Calculated properties

PET-OMat-S (machine-learned potential) run on Au3CuSn4 in #164 finished: atomic volume = 23 Å³/atom
PBEsol run on TiSiO4 in #22 (remark: without LO-TO splitting) finished: highest phonon wavenumber at q = 0 (without LO–TO splitting) = 1105 cm⁻¹
PBEsol run on corundum-type Cr2O3, +2% (10-10) biaxial strain finished: net magnetization = 0.0 Bohr magnetons per atom
WC run on ordered AgGa0.5Al0.5S2 in #82, +2.4% biaxial strain in (001), no Poisson relaxation finished: E_strain = 11.74 meV/atom, average in-plane stress (tensile positive) = 3.508 GPa
PBE run on rock-salt TaC in #225 finished: DOS within ~0.2 eV of E_F = 0.312 states/eV per atom, average v_F = 9.693 10⁵ m/s, modulus of rigidity (Hill average) = 227.2 GPa, Young's modulus (Voigt–Reuss–Hill average) = 554.1 GPa, single-crystal elastic constant C11 = 733.4 GPa, single-crystal elastic constant C12 = 127.3 GPa; vs expt.: shear modulus 220 GPa (B1, 300 K), Young's modulus 550 GPa, C11 595 GPa (B1, single crystal, ultrasonics), C12 150 GPa (B1, single crystal, neutron data)
PBE run on PbZrBa2O6 in #225, under 5 GPa finished: atomic volume = 15 Å³/atom
r²SCAN run on In3Lu in #221 (remark: doubtful) finished: DOS within ~0.2 eV of E_F = 0.393 states/eV per atom, average v_F = 8.193 10⁵ m/s
PBE run on C3Si5 in #156 finished: atomic volume = 12 Å³/atom